Simulation summary

| Compound | System | Theory | Remark | Result |
|---|---|---|---|---|
| corundum (alumina) | F–C defect pair (F_O–C_Al), in its lowest form at each charge | r²SCAN | not checked against measurements | lowest diagonal component of the elastic dipole tensor in its principal axes, for charge state +2 and a Fermi level at the valence band edge (positive if it swells the crystal) -5.5 eV; intermediate principal value of the elastic dipole tensor (positive = expansive) for charge state +2, Fermi level at the VBM -4.0 eV; most positive principal value of the elastic dipole tensor for charge state +2, Fermi level pinned at the VBM (positive for an expansive defect) 23.0 eV |
| NH2/NH-terminated amorphous Si3N4 (4.3 NH2/nm², 4.3 NH/nm²) | inhibitor layer of phenol (bound by phenol → C6H5O* + H*, opening a bond of the surface), 1.16 nm² cell | optB88-vdW//r2SCAN+rVV10 | r2SCAN+rVV10 missed its lab check on layers' densities and losses; one patch of a glass that a learned potential made; sensitive to the site; the slab has a lower form | reaction energy per added molecule from 0 to 0.9 per nm² -1.81 eV; reaction energy per added molecule from 0.9 to 1.7 per nm² -1.89 eV; reaction energy per added molecule from 1.7 to 2.6 per nm² -1.22 eV |
| otherwise H-saturated Si(110) | reaction H2Se(g) → SeH* + H* (dissociative adsorption) at two bonded surface atoms (bare Si and bare Si), 1.25 nm² cell | HSE06-D3(BJ)//r2SCAN+rVV10 with a ωB97M-V cluster correction | not checked against measurements | reactant adsorption energy (negative if bound) -0.87 eV; reaction energy ΔE, separated reactants → product -2.94 eV |
| ε-Au3In | with the a axis shorter than b | TASK | not checked against measurements | A_FS (sum of spin-up and spin-down) 32.7 Å⁻²; ⟨v_F⟩ 14.4 ×10⁵ m/s; N(E_F) 0.269 states/(eV atom) |
| bare Mo(110) | full inhibitor layer of p-toluidine (bound by toluidine → C7H8N* + ½ H2), 1.54 nm² cell, 2.0 molecules per nm² | r2SCAN+rVV10 | - | work function Φ 2.69 eV |
| reaction Ru(cymene)(tmm)* → Ru(cyclo[C(CH(CH3)2)CHCHC(CH2)CHCH])(tmm)* + H* on Ru(0001) precovered with 10.1 H per nm² | 1.59 nm² cell, cymene: p-cymene, tmm: trimethylenemethane | optB88-vdW//rev-vdW-DF2 | the same calculation in rev-vdW-DF2 missed its lab check on clean surfaces' barriers; the search may have missed a lower arrangement of the layer | activation energy (E_a) relative to the adsorbed reactant state 0.26 eV; transition-state destabilisation relative to the clean surface, both energies referenced to the gas (positive = less stable) 0.35 eV |
| RhH(PF3)4 adsorbed on Rh(111) | - | detailed balance with unit sticking on rev-vdW-DF2 | this method missed its lab check on binding energies; an adsorbed state has a lower form, perhaps behind a barrier | log10 of the thermal desorption rate constant k_des in s⁻¹ at 200 °C 6.9; log10 of the thermal desorption rate constant k_des in s⁻¹ at 300 °C 9.1; log10 of the thermal desorption rate constant k_des in s⁻¹ at 400 °C 10.6 |
| SiFN(CH3)2 on MnP-type RhSi(011), Si-terminated, in the b < a < c axis setting | - | RPBE//rev-vdW-DF2 | the same calculation in rev-vdW-DF2 missed its lab check | E_form relative to CH4, NH3, SiH4, HF and H2 gases -0.03 eV |